Computed values

* potassium indium bromide (K3In4Br8) (space group C2/m, No. 12): r2SCAN+rVV10 m*_DOS (electrons) 2.7 m₀, electron effective density of states (Nc) at 300 K 1.1e+20 per cm³, ΔE to next CB (same spin) 1.45 eV, hole effective mass mh* 5.5 m₀, hole DOS effective mass 4.5 m₀, effective density of states for holes at T = 300 K 2.4e+20 per cm³
* potassium indium neptunium iodide (KIn2NpI6) (space group R3, No. 146): r2SCAN+rVV10 m*_DOS (electrons) 18 m₀, electron effective density of states (Nc) at 300 K 1.9e+21 per cm³, ΔE to next CB (same spin) 0.05 eV, energy offset to the CBM of the other spin channel 0.78 eV, hole effective mass mh* 1.7 m₀, hole DOS effective mass 0.85 m₀
* SrCu2SiS4 (space group I222): r2SCAN meta-GGA m*_DOS (electrons) 0.47 m₀, electron effective density of states (Nc) at 300 K 8e+18 per cm³, energy separation to the next conduction band 1.03 eV, hole effective mass mh* 0.52 m₀, hole DOS effective mass 0.51 m₀, effective density of states for holes at T = 300 K 9.2e+18 per cm³
* cesium cerium tantalum oxide (CsCeTa2O7) (space group P4/mmm, No. 123): r2SCAN+U m*_DOS (electrons) 1.2 m₀, electron effective density of states (Nc) at 300 K 3.5e+19 per cm³, ΔE to next CB (same spin) 0.19 eV, hole DOS effective mass 30 m₀, effective density of states for holes at T = 300 K 4.1e+21 per cm³, energy separation to the next valence band of the same spin 1.51 eV